{"formula": "tetragonal HfO8Si2Ti", "sg": "I-4m2, No. 119", "xc": "LDA", "remark": "doubtful: it includes the strain energy of another functional's geometry", "enthalpy of formation [eV/atom]": -3.38}
{"formula": "monoclinic As4GaIn3", "sg": "Cm, No. 8", "xc": "vdW-DF-cx", "remark": "doubtful: it includes the strain energy of another functional's geometry", "enthalpy of formation [eV/atom]": -0.21}
{"formula": "SrCaSn2O6", "sg": "I-42m", "xc": "PBE", "remark": "doubtful: it includes the strain energy of another functional's geometry", "enthalpy of formation [eV/atom]": -2.04}
{"formula": "orthorhombic Al3InPd2", "sg": "Fmm2, No. 42", "xc": "PBEsol", "enthalpy of formation [eV/atom]": -0.49}
{"formula": "monoclinic C4SrZr", "sg": "C2/m, No. 12", "xc": "SevenNet-0 (machine-learned potential)", "enthalpy of formation [eV/atom]": -0.05}
{"formula": "tetragonal CoGa8Tb2", "sg": "P4/mmm, No. 123", "xc": "PBE", "enthalpy of formation [eV/atom]": -0.49}
{"formula": "B1 CdTe", "xc": "PBEsol", "enthalpy of formation [eV/atom]": -0.26, "expt.": "CdTe (cubic, F-43m): formation enthalpy -100.8 kJ/mol, or -0.5224 eV/atom (298 K)"}
{"formula": "orthorhombic Ba3O9SnTi2", "sg": "Amm2, No. 38", "xc": "r2SCAN", "enthalpy of formation [eV/atom]": -3.14}
{"formula": "hexagonal S4Se4TiV3", "sg": "P-6m2, No. 187", "xc": "r2SCAN+rVV10", "remark": "doubtful: it includes the strain energy of another functional's geometry", "enthalpy of formation [eV/atom]": -1.04}
{"formula": "Pb2Mn2PAs", "sg": "Pmm2", "xc": "PBEsol", "enthalpy of formation [eV/atom]": -0.07}
{"formula": "NbS2Te2W", "case": "two-dimensional (2D) nanosheet", "xc": "PBEsol", "enthalpy of formation [eV/atom]": -0.57}
{"formula": "calcite-type AlBO3", "sg": "R-3c", "xc": "PBEsol", "enthalpy of formation [eV/atom]": -2.80}